Simulation summary

Within r²SCAN+rVV10, the ligand transfer F* + Zn(C2H5)2 → C2H5* + ZnF(C2H5), which hands C2H5 to a top Zr atom (originally bonded to 6 F) on (-111)-oriented β-ZrF4 surface (surface unit cell of 1.80 nm²) is found to have a C-Zr separation at the saddle point (bond formed in the reaction) of 2.37 Å, a Zn-F separation at the saddle point (bond formed in the reaction) of 2.26 Å, an interatomic Zn-C distance in the activated complex (bond cleaved by the reaction) of 2.15 Å and a ν_imag of the transition state (lower bound) of 19 cm-1. Within transition-state theory on RPBE with r²SCAN+rVV10's prefactor, a single Zn adatom at a square-microfacet (A-type) step on the Re(0001) surface (remark: the same calculation in r2SCAN+rVV10 missed its lab check on barriers) is found to have a single-path rate of adatom descent at the step via the hopping mechanism at 25 °C of 5.4e+09 s⁻¹, a single-path rate of adatom descent at the step via the hopping mechanism at 100 °C of 1.8e+10 s⁻¹ and a single-path rate of adatom descent at the step via the hopping mechanism at 250 °C of 7.5e+10 s⁻¹. Within HSE, V_O+H near the interface of the Hf0.5Zr0.5O2/SiO2/Si(001) stack (0.1 Å into the amorphous SiO2 from interface 2, the first interface of SiO2 with Hf0.5Zr0.5O2) (remark: one site in one model; the passivant doesn't stay bonded at the defect; its depth differs with its charge) is found to have a total spin magnetic moment (q = +3) of 0.00 μB, a distance from the H atom to its nearest bonded neighbor, O, in the +3 charge state of 0.989 Å and an intrinsic atomic orbital charge, H atom, q = +3 of 0.40 e. An O atom (bonded to C and Si, and to Si of the surface) of intact adsorbed Si(OEt)4 on pristine (010) facet of Pnma NiSi (smallest lattice constant b) (surface concentration Γ = 0.44 nm⁻²) was studied in r²SCAN ΔSCF on r²SCAN+rVV10 geometries (remark: its lab check passed, but had no case like this; the thin slab distorts; the surface is metastable, as it has a lower form), where its O 1s binding energy (referenced to the Fermi level, calibrated to one measured line) equals 534.02 eV. The band of the bend of OH bonded to Hf and Si (one mode per cell) at the reacting site after the step O-HfCl3* + H2Se → O-HfCl2(SeH)* + HCl (earlier: HfCl4 binds at O-H and loses Cl as HCl) on (101) surface of α-cristobalite SiO2 with 4.9 Q³ silanols/nm² (1.6 nm² supercell) was studied in rev-vdW-DF2 (remark: not checked against measurements; the product may have lower forms), where its integrated IR absorption intensity per cell, polarised along the surface normal equals 87 km/mol. A Zn atom (bonded to 4 O; 3.00 Å from the defect) at interstitial H (charge -1; as a hydroxyl; nearest metals Zn at 2.5 Å, Zn at 2.6 Å, Ga at 2.6 Å, Zn at 2.7 Å and Zn at 3.0 Å) in amorphous In-Ga-Zn oxide (In:Ga:Zn = 5:1:6) was studied in r²SCAN (remark: such values missed their lab check; a learned potential made the glass; it may ionize in a larger cell; metals trap two of the electrons, and in HSE06 such forms are almost never as stable as charge +1; includes a lasting rearrangement of the glass), where its C_Q (e²qQ/h) of ⁶⁷Zn equals 21.1 MHz and its electric-field-gradient (EFG) asymmetry η equals 0.20. the dissociation of adsorbed SiH(CH3)3 into adsorbed Si(CH3)3 and H on F-precovered Ru(0001) (11.8 F atoms per nm²) (1.02 nm² surface supercell) was studied in rev-vdW-DF2 (remark: this method missed its lab check on clean surfaces' barriers; the barrier may be too high, as the path starts above the reactants' lowest state; any barrier to entering the layer is left out), where its transition-state level on the energy profile, with the gas-phase reactant as zero equals 0.19 eV. Within harmonic transition-state theory on rev-vdW-DF2, Si2H6* → 2 SiH3* on Br-precovered Mo(321) (6.3 Br/nm²) (1.11 nm² surface supercell) (remark: this method missed its lab check on clean surfaces' barriers; an adsorbed state may be short-lived; it may split as it lands; the barrier may be far too high, as the path may not begin at the reactant's lowest pose; the layer rearranges into a higher form than its reference, and a lower one may exist; only an estimate, as no saddle converged) is found to have a decadic logarithm of the forward rate coefficient in s⁻¹ at 200 °C of 3.9, a decadic logarithm of the forward rate coefficient in s⁻¹ at 300 °C of 5.5 and a decadic logarithm of the forward rate coefficient in s⁻¹ at 400 °C of 6.7.